Calculated properties

* Fm-3m TiN(100) on I41/a SrAu2O4(101): r²SCAN+rVV10 with HSE06 band edges (remark: this method failed a lab check: a barrier's change between two metals on one substrate) Ec − EF at the interface 1.39 eV, EF − Ev at the interface 1.74 eV